DFT results

With r2SCAN, we obtain for rhombohedral Be2MnSi in R3m, no. 160 a total magnetic moment per atom of 0.0 μB per atom.
With r²SCAN+rVV10, we obtain for triclinic CuSi8As8S7 in P1, no. 1 a total magnetic moment per atom of 0.0 μB per atom.